DFT results

r²SCAN run on Ni2TiGe (P63/mmc, no. 194) finished: zz component of the Ni electric-field-gradient tensor in its principal axis system = -1.32 ×10²¹ V/m², EFG asymmetry parameter η at the Ni site = 0.00, modulus of the nickel nuclear quadrupole coupling e²Qq/h = 5.16 MHz, highest-frequency Ni NQR line = 2.58 MHz, zz component of the Ti electric-field-gradient tensor in its principal axis system = -2.88 ×10²¹ V/m², EFG asymmetry parameter η at the Ti site = 0.00
r²SCAN run on RbK3Os2O6 (P-3) finished: zz component of the Rb electric-field-gradient tensor in its principal axis system = -2.64 ×10²¹ V/m², EFG asymmetry parameter η at the Rb site = 0.00, modulus of the rubidium nuclear quadrupole coupling e²Qq/h = 8.51 MHz, highest-frequency Rb NQR line = 4.26 MHz, zz component of the O electric-field-gradient tensor in its principal axis system = 3.74 ×10²¹ V/m², EFG asymmetry parameter η at the O site = 0.59
r2SCAN+rVV10 run on Rb3Y3NpTe8 (R-3m) finished: zz component of the Rb electric-field-gradient tensor in its principal axis system = -3.36 ×10²¹ V/m², EFG asymmetry parameter η at the Rb site = 0.47, modulus of the rubidium nuclear quadrupole coupling e²Qq/h = 10.9 MHz, highest-frequency Rb NQR line = 5.63 MHz, zz component of the Y electric-field-gradient tensor in its principal axis system = -0.33 ×10²¹ V/m², EFG asymmetry parameter η at the Y site = 0.47
r²SCAN run on YSc2GaC (P4/mmm) finished: zz component of the Y electric-field-gradient tensor in its principal axis system = -19.3 ×10²¹ V/m², EFG asymmetry parameter η at the Y site = 0.00, zz component of the Sc electric-field-gradient tensor in its principal axis system = -11.9 ×10²¹ V/m², EFG asymmetry parameter η at the Sc site = 0.01, modulus of the scandium nuclear quadrupole coupling e²Qq/h = 63.5 MHz, highest-frequency Sc NQR line = 13.6 MHz
r2SCAN+rVV10 run on LaGdO2Br2 (P4mm, no. 99) finished: zz component of the La electric-field-gradient tensor in its principal axis system = 7.69 ×10²¹ V/m², EFG asymmetry parameter η at the La site = 0.00, modulus of the lanthanum nuclear quadrupole coupling e²Qq/h = 38.3 MHz, highest-frequency La NQR line = 8.21 MHz, zz component of the Gd electric-field-gradient tensor in its principal axis system = 18.8 ×10²¹ V/m², EFG asymmetry parameter η at the Gd site = 0.00
r2SCAN+rVV10 run on KAmBr3 (Cmcm) finished: zz component of the K electric-field-gradient tensor in its principal axis system = 0.53 ×10²¹ V/m², EFG asymmetry parameter η at the K site = 0.65, modulus of the potassium nuclear quadrupole coupling e²Qq/h = 0.771 MHz, highest-frequency K NQR line = 0.412 MHz
r2SCAN+U+rVV10 run on RbCdFeCl5 (C2/c, no. 15) finished: zz component of the Fe electric-field-gradient tensor in its principal axis system = 18.1 ×10²¹ V/m², EFG asymmetry parameter η at the Fe site = 0.15
r²SCAN run on YPtP (P63/mmc) finished: zz component of the Y electric-field-gradient tensor in its principal axis system = -0.15 ×10²¹ V/m², EFG asymmetry parameter η at the Y site = 0.00, zz component of the P electric-field-gradient tensor in its principal axis system = -3.02 ×10²¹ V/m², EFG asymmetry parameter η at the P site = 0.00
r2SCAN+rVV10 run on Ba3Bi2Sb4 (C2/m) finished: zz component of the Bi electric-field-gradient tensor in its principal axis system = -84.5 ×10²¹ V/m², EFG asymmetry parameter η at the Bi site = 0.21, modulus of the bismuth nuclear quadrupole coupling e²Qq/h = 862 MHz, highest-frequency Bi NQR line = 143 MHz
r2SCAN+rVV10 run on C9H10ClF2NPd (P-1, no. 2) finished: zz component of the N electric-field-gradient tensor in its principal axis system = -4.93 ×10²¹ V/m², EFG asymmetry parameter η at the N site = 0.07, modulus of the nitrogen nuclear quadrupole coupling e²Qq/h = 2.43 MHz, highest-frequency N NQR line = 1.87 MHz, zz component of the Cl electric-field-gradient tensor in its principal axis system = -11.0 ×10²¹ V/m², EFG asymmetry parameter η at the Cl site = 0.87
r²SCAN run on MnAuAl2 (P4/mmm, no. 123) finished: zz component of the Mn electric-field-gradient tensor in its principal axis system = 3.46 ×10²¹ V/m², EFG asymmetry parameter η at the Mn site = 0.00, modulus of the manganese nuclear quadrupole coupling e²Qq/h = 27.6 MHz, highest-frequency Mn NQR line = 8.28 MHz, zz component of the Al electric-field-gradient tensor in its principal axis system = 0.28 ×10²¹ V/m², EFG asymmetry parameter η at the Al site = 0.00
r2SCAN+rVV10 run on YInBi2 (P4/mmm, no. 123) finished: zz component of the Y electric-field-gradient tensor in its principal axis system = -1.73 ×10²¹ V/m², EFG asymmetry parameter η at the Y site = 0.00, zz component of the In electric-field-gradient tensor in its principal axis system = 3.42 ×10²¹ V/m², EFG asymmetry parameter η at the In site = 0.00, modulus of the indium nuclear quadrupole coupling e²Qq/h = 63.9 MHz, highest-frequency In NQR line = 10.6 MHz